When hexagonal AsVSe₄ [P6̄m2, No. 187] is calculated with optB88-vdW, the total magnetic moment per atom is 0.16 μB per atom.